Crystal	Space group	System	Functional	Remark	Result
amorphous phase of In-Ga-Zn-O with 1:3:2 cation stoichiometry	-	Ga atom (bonded to 5 O; 3.18 Å from the defect) at an O vacancy holding one H (charge -1; as H on metal; the missing O was bonded to 3 Ga; nearest metals Ga at 1.4 Å, In at 2.1 Å, Zn at 2.4 Å, Ga at 3.3 Å and Ga at 3.4 Å)	HSE06 on r2SCAN geometries	such values missed their lab check; a learned potential made the glass; metals trap two of the electrons, and in HSE06 such forms are almost never as stable as charge +1	⁷¹Ga quadrupolar coupling constant C_Q 21.0 MHz
coherent epitaxial V film on Os(0001)	-	-	rev-vdW-DF2	the same calculation in r2SCAN+rVV10 missed its lab check on wetting	ΔE per atom for adding monolayer 1 from unstrained bulk metal (< 0 for wetting) -0.04 eV; ΔE per atom for adding monolayer 2 from unstrained bulk metal -0.15 eV; ΔE per atom for adding monolayer 3 from unstrained bulk metal 0.09 eV; difference in surface energy between the 1 ML-covered and clean substrate, film atoms referenced to the bulk metal -0.11 J/m^2; energy of the substrate-capped first monolayer relative to the uncapped overlayer, per film atom -0.43 eV
Cu native-oxide surrogate, Cu2O(100) with 5.6 bridging OH per square nanometer	-	bis(ethylcyclopentadienyl)ruthenium adsorbed, 1.43 nm² cell	rev-vdW-DF2//r2SCAN+rVV10	not checked against measurements	energy of molecular adsorption, with negative values meaning bound -0.87 eV
the reaction cyclo[CH(O)CHCHCHCH]* → cyclo[CCH(O)CHCHCH]* + H* on Ru(10-15)	-	-	RPBE//rev-vdW-DF2	-	energy barrier for the surface reaction from the adsorbed initial state 1.09 eV
one Cu atom inserted into a silicon-rich a-SiN:H network containing 13% hydrogen	-	charge +1, Fermi level at mid-gap, mean over cells' lowest sites	r2SCAN+rVV10 on r2SCAN geometries	not checked against measurements; the glass is a bond-switching model	formation energy with μ_Cu = E(bulk Cu) 1.61 eV; incorporation energy relative to an isolated Cu atom -2.53 eV
SiFI3(a) → SiFI2(a) + I(a) on the Si-terminated (111) face of CoSi2	-	-	optB88-vdW//rev-vdW-DF2	not checked against measurements	reaction energy at infinite separation of the adsorbed species -1.18 eV
RhAs	Pnma	r2SCAN structure, axes b < a < c	HSE06 + Boltzmann transport with a constant relaxation time	the same calculation in r2SCAN missed its lab check on Hall coefficients for a constant mean free path; the mean Hall coefficient's sign depends on the scattering that is assumed	ordinary low-field Hall coefficient RH for B ∥ a at 295 K (negative for electrons) 2.16 ×10⁻¹⁰ m³/C; ordinary low-field Hall coefficient RH for B ∥ b at 295 K (negative for electrons) -0.606 ×10⁻¹⁰ m³/C; RH (ordinary, B → 0, B ∥ c, T = 295 K, negative if electron-like) 11.5 ×10⁻¹⁰ m³/C; orientationally averaged weak-field ordinary Hall coefficient at 295 K 4.36 ×10⁻¹⁰ m³/C
the gas-phase reaction SiH(CH3)3 → Si(CH3)2 + CH4	-	-	r2SCAN+rVV10//PBE0-D3(BJ)	not checked against measurements	ΔrH(298 K) 236.9 kJ mol⁻¹